{"formula": "monoclinic BaSn3S4", "sg": "P21/c, #14", "case": "temperature: 900, bands: hse06, carriers: holes, doping: 19", "xc": "phonons at Γ and the response to a field (r2SCAN+rVV10)", "DC dielectric constant specified in the AMSET settings": 33.7, "effective polar phonon energy [meV]": 20}
{"formula": "monoclinic Sm2PdGa3", "sg": "Cm, #8", "xc": "Meep, on r2SCAN", "ER of the wire-grid polarizer (WGP) at 248 nm [dB]": 25.4, "transmission of the wire grid at 248 nm [%]": 48}